Simulation summary

Y₂CrN (R3̄m); DFT (LDA); net spin moment: 0.95 Bohr magnetons per atom
MgPb2SSe2 (P-3m1); MS2 (remark: doubtful: it includes the strain energy of another functional's geometry); formation energy from the elements: -0.77 eV per atom
VIr2Rh (P4/mmm); DFT (r2SCAN) (remark: without LO-TO splitting); highest Γ-point phonon frequency: 224 cm⁻¹
Ruddlesden-Popper Ba₂ZrO₄, -3% (001) biaxial strain; hybrid DFT (HSE06); theoretical lowest direct bandgap: 4.979 eV; energy relative to the unstrained structure: 24.78 meV/atom; average in-plane stress (tensile positive): -8.403 GPa
Sb₂GeO₅ (Cmc2₁); DFT (PBEsol); bulk elastic modulus: 63 GPa
Zn2LaInSi (I4mm); PET-OMat-S (machine-learned potential); formation energy from the elements: -0.38 eV per atom
Ag₂CdGeTe₄ (I4̄2m); DFT (PBEsol); mean atomic volume: 31.2 A^3/atom
ZrFeRhGa (F4̄3m), (001) in-plane biaxial strain of +1.5%, no out-of-plane cell relaxation; hybrid DFT (HSE06) (remark: without LO-TO splitting); highest Γ-point phonon frequency: 244 cm⁻¹
YIn₂GaN₄ (P4̄2m); PET-OMat-S (machine-learned potential); bulk elastic modulus: 122 GPa
AlSiTe3 (C2/m), on the lattice of InSiTe3; r2SCAN+rVV10; mean nearest-neighbour (NN) spacing: 2.562 Å; mean Al-site bond distance (CN = 6): 2.884 Å
TiNi₄Ga (F4̄3m); DFT (PBEsol); direction-averaged ω_p: 3.002 eV; direction-averaged ρλ: 13.76 10⁻¹⁶ Ω m²; ν (Hill average): 0.319; polycrystalline P-wave velocity: 6.109 km/s; transverse sound velocity v_t of the polycrystalline aggregate: 3.148 km/s; Debye temperature (elastic): 460.4 K
CGe2Si5 (R3m); GFN1-xTB (tight binding); density of states N(E) averaged over approximately E_F ± 0.2 eV: 0.083 states/eV per atom